Computed values

Y5Nb2O12 (P-1), neutral missing oxygen atom
functional: r²SCAN
ΔM_tot per vacancy: 0.00 Bohr magnetons

LiCuTe (P4/nmm), neutral missing copper atom
functional: r2SCAN+rVV10
ΔM_tot per vacancy: 0.00 Bohr magnetons

Tl3SiTe3 (P-1), neutral missing thallium atom
functional: r2SCAN+rVV10
ΔM_tot per vacancy: 0.00 Bohr magnetons

Cu2HgSnTe4 (I-4), neutral missing mercury atom
functional: r2SCAN+rVV10
ΔM_tot per vacancy: 0.00 Bohr magnetons

Tl2Cu2Hf3Se8 (C2/m), neutral Se vacancy
functional: r2SCAN+rVV10
ΔM_tot per vacancy: 0.00 Bohr magnetons

In2GeSe (I-42d), neutral missing selenium atom
functional: r2SCAN+rVV10
ΔM_tot per vacancy: 0.00 Bohr magnetons

SrLa2Ta2N6 (I4/mmm), neutral missing nitrogen atom
functional: r²SCAN
ΔM_tot per vacancy: 1.63 Bohr magnetons

MnFeCo2 (P4/mmm), neutral missing cobalt atom
functional: r²SCAN
ΔM_tot per vacancy: -1.75 Bohr magnetons

CuCd2GaTe4 (I-42m), neutral missing copper atom
functional: r2SCAN+rVV10
ΔM_tot per vacancy: 0.00 Bohr magnetons

TiIrO4 (Cmmm), neutral O vacancy
functional: r²SCAN
ΔM_tot per vacancy: 0.00 Bohr magnetons

TiTaN (P4/nmm), neutral missing nitrogen atom
functional: r²SCAN
ΔM_tot per vacancy: 0.00 Bohr magnetons

Nb2O3 (C2/c), neutral missing oxygen atom
functional: r²SCAN
ΔM_tot per vacancy: 0.00 Bohr magnetons

δ′-NbN, neutral missing nitrogen atom
functional: r²SCAN
ΔM_tot per vacancy: 0.00 Bohr magnetons

ordered Hg0.25Zn0.75O (Pmn21), neutral missing zinc atom
functional: r²SCAN
ΔM_tot per vacancy: 0.00 Bohr magnetons

Cd5In2Te8 (I-4m2), neutral missing tellurium atom
functional: r2SCAN+rVV10
ΔM_tot per vacancy: 0.00 Bohr magnetons

ZrSnO4 (Cmmm), neutral Zr vacancy
functional: r²SCAN
ΔM_tot per vacancy: 0.00 Bohr magnetons